{"formula": "tetragonal Ag2CdPbTe4", "sg": "I-42m, no. 121", "xc": "LDA", "lowest optical phonon at the zone centre (negative if imaginary) [cm⁻¹]": 29.12}
{"formula": "triclinic CsTaOBrCl3", "sg": "P1, no. 1", "xc": "PBEsol", "remark": "without LO-TO splitting", "highest zone-center phonon frequency [cm⁻¹]": 570}
{"formula": "Al2NP", "sg": "Pmn21", "case": "+2% biaxial strain in the (001) plane", "xc": "TASK", "theoretical smallest direct gap [eV]": 1.471}
{"formula": "tetragonal Cu2AlInSe4", "sg": "I-4, no. 82", "xc": "r²SCAN", "bulk modulus [GPa]": 66}
{"formula": "monoclinic LuAlBr4Cl2", "sg": "C2, no. 5", "xc": "GAM", "hole mass (harmonic mean over directions) [m_e]": 2.008}
{"formula": "rhombohedral AgLi4NBr2", "sg": "R-3m, no. 166", "xc": "r²SCAN", "lowest optical phonon at the zone centre (negative if imaginary) [cm⁻¹]": 53.18}
{"formula": "cubic FrRbLuInI6", "sg": "F-43m, no. 216", "xc": "PBEsol", "mean electronic relative permittivity": 4.408, "long-wavelength refractive index (mean over directions)": 2.099, "birefringence (extraordinary less ordinary index)": 0.000}
{"formula": "tetragonal ReAlPb", "sg": "P4/nmm, no. 129", "xc": "r2SCAN-L", "formation energy [eV per atom]": 0.2}